Computed values

[r2SCAN] Na₂Li₂SnO₄ [No. 12], +3% uniaxial strain along [100]: elastic strain energy = 3.700 meV per atom, uniaxial stress (tension positive) = 3.373 GPa
[r2SCAN+D4] AuPS2 [Cm], +2.4% uniaxial strain along [001]: elastic strain energy = 1.911 meV per atom, uniaxial stress (tension positive) = 1.232 GPa
[Stillinger-Weber (force field)] HgZn₄Se₂Te₃ [No. 160], +2.4% uniaxial strain along [11-20], other dimensions held: elastic strain energy = 4.275 meV per atom, uniaxial stress (tension positive) = 2.061 GPa
[PET-OMat-S (machine-learned potential)] corundum-type vanadium trioxide, -3.6% biaxial strain in the (10-10) plane: elastic strain energy = 24.56 meV per atom, mean in-plane stress σ∥ (positive = tensile) = -10.51 GPa
[PET-MAD-S 1.6 (machine-learned potential)] rock-salt TiN [Fm-3m], -1% biaxial strain in the (111) plane: elastic strain energy = 2.643 meV per atom, mean in-plane stress σ∥ (positive = tensile) = -4.473 GPa
[GFN1-xTB (tight binding)] 2H-SiGe, +1.2% biaxial strain in the (0001) plane: elastic strain energy = 3.293 meV per atom, mean in-plane stress σ∥ (positive = tensile) = 1.863 GPa
[PBEsol] zinc-blende ZnSe [F-43m], +1% biaxial strain in the (110) plane: elastic strain energy = 1.511 meV per atom, mean in-plane stress σ∥ (positive = tensile) = 1.187 GPa
[rVV10] Hf₂SnSSe₅ [No. 156], +2.4% uniaxial strain along [11-20]: elastic strain energy = 4.467 meV per atom, uniaxial stress (tension positive) = 2.272 GPa